Simulation summary

r2SCAN meta-GGA gives half-Heusler ZrNiGe [F-43m] a shear modulus of elasticity of 88.2 GPa, a Young's modulus E of 221 GPa, a lateral contraction ratio ν of 0.25, a calculated density of 7.36 g/cc, a bulk modulus of 150 GPa and an A^U of 0.00. r2SCAN meta-GGA predicts that ZnAuCu2Sc4 [R-3m] has an elastic stiffness C11 of 164 GPa, an elastic stiffness C12 of 67.6 GPa, an elastic stiffness C13 of 58.3 GPa, an elastic stiffness C33 of 169 GPa, an elastic stiffness C44 of 40.1 GPa and an elastic stiffness C14 of -14.6 GPa. r2SCAN meta-GGA gives Sn9Y2Ca [P4/mmm] an atomic volume of 26.1 A^3/atom. r2SCAN meta-GGA predicts that KCuH2Se2O6Br [P2/c] has a VB1–VB2 splitting in the spin channel of the VBM of 0.34 eV.